Computed values

compound  space group  system  theory  remark  average Fermi velocity [×10⁵ m/s]
AlB2-type ScB2  P6/mmm  r2SCAN structure  GGA-PBEsol  -  6.28
tetragonal LaIrIn5  P4/mmm, tetragonal  r2SCAN structure  LAK  -  8.34
LaPtSn  P-62m  r2SCAN structure  r²SCAN + SOC  -  3.99
rhombohedral dibarium nitride  R-3m, rhombohedral  r2SCAN structure  LAK  without dispersion, so weakly bound layers or chains may lie too far apart  4.14